DFT results

monoclinic gallium oxide, substitutional Sn on the Ga site neighboring substitutional Be on the Ga site (Sn_Ga–Be_Ga), in its lowest form at each charge | DD-r2SCAN (remark: not checked against measurements) | P_min (q = 0), lowest principal value of the elastic dipole tensor Pij (P > 0 for expansion) -2.1 eV | intermediate principal elastic dipole component, charge 0 (sign convention: positive = expansive) -2.0 eV | highest principal component of the elastic dipole tensor, P_max (charge state 0, positive for expansion of the host) -0.8 eV